Li2MnF6 (P-31c); r²SCAN; net magnetization: 0.33 μB/atom
CrGaS2I2, ultrathin sheet; GGA-PBEsol; net magnetization: 0.50 μB/atom
Ni2Ga6B4O17 (Cm); r²SCAN; net magnetization: 0.14 μB/atom
LiCrPBr (P3m1); GGA-PBEsol; net magnetization: 0.75 μB/atom
VGe2Bi (R3m); r2SCAN+rVV10; net magnetization: 0.44 μB/atom
Ti2CrCo3 (P6_3/mmc); GGA-PBE; net magnetization: 0.00 μB/atom
Ba2FeNbO6 (Amm2), ferromagnetic order; GGA-PBEsol; net magnetization: 0.42 μB/atom
NiZn5O6 (P3m1), ε_biax = +2% in the (0001) plane; GGA-PBEsol; net magnetization: 0.17 μB/atom